Computed values

Crystal	Symmetry	System	Theory	Result
Ag4Ge2S4TeSe	Cm, monoclinic	-1% equibiaxial strain in (001)	DFT-PBEsol	atomic volume 23.3 A^3/atom
Bi4Ni4TiZrMg2	I-4, tetragonal	-	SevenNet-l3i5 (machine-learned potential)	heat of formation -0.29 eV per atom
W4Te7S	Pm, monoclinic	-0.75% equibiaxial strain in (001)	optB88-vdW	mean density of states in a window of roughly ±0.4 eV centred on EF 0.261 states/eV per atom
Al4Hf5	P63/mcm, hexagonal	-	DFT-r2SCAN	lattice parameter a 8.300 Å; c-axis lattice parameter 5.763 Å; crystallographic density Dx 9.661 g/cm³; average distance from each atom to its closest neighbor 2.819 Å
Au3Ge	Pmmn, orthorhombic	-	SCAN	calculated band gap Eg 0.00 eV
Ni5IrTaTi	Pmm2, orthorhombic	under biaxial strain of -1.5% in the (010) plane, other dimensions fixed	DFT-r2SCAN	average distance from each atom to its closest neighbor 2.510 Å; min. Ir–1NN distance 2.532 Å; maximum first-shell Ir–neighbour separation r_max 2.629 Å
ZrUCsTe5	Pmma, orthorhombic	-	DFT-PBEsol	calculated band gap Eg 0.00 eV
SnGe5Pb2	Pmm2, orthorhombic	-	vdW-DF3-opt2	mean density of states in a window of roughly ±0.2 eV centred on EF 0.144 states/eV per atom
Ru5Nb4Ta	P2/m, monoclinic	-	DFT-r2SCAN	atomic volume 15.8 A^3/atom
AgRbSiBr6	P312, trigonal	-	DFT-r2SCAN	electron band mass 0.81 m_e
Be2Si2PAs3	C2	-	HSE06+BSE	median ħω of optical transitions 4.662 eV
Co3Pt	I4/mmm	-3% uniaxial strain along [001]	DFT-PBEsol	atomic volume 11.6 A^3/atom
SnCdBeO4	P-42c, tetragonal	-	MACE-MPA-0 (machine-learned potential)	Hill shear modulus 26.97 GPa; VRH-averaged elastic modulus E 73.03 GPa; maximum phonon frequency at Γ (simulation cell) 719.4 cm⁻¹; energy per atom referenced to the I-4 atomic arrangement 42.90 meV atom⁻¹; Voigt-Reuss-Hill Poisson ratio ν_VRH 0.354; polycrystalline longitudinal elastic wave velocity vl 4.812 km s⁻¹
CsCl-type plutonium monoselenide	-	-	DFT-r2SCAN	stiffness matrix element C12 57.16 GPa; stiffness matrix element C44 41.89 GPa; largest on-site spin moment 5.663 μB; Voigt-Reuss-Hill Poisson ratio ν_VRH 0.292; polycrystalline longitudinal elastic wave velocity vl 3.360 km s⁻¹; transverse wave speed cT in a polycrystalline solid 1.820 km s⁻¹
ScGaIn4Sb6	Pmm2, orthorhombic	-	DFT-r2SCAN	electron band mass 0.07 m_e
Na3Mn2BiO6	C2	+2.25% biaxial strain in the (001) plane, other dimensions held	MACE-MPA-0 (machine-learned potential)	E_strained − E_unstrained 9.621 meV atom⁻¹; mean in-plane stress σ∥ (positive = tensile) 5.006 GPa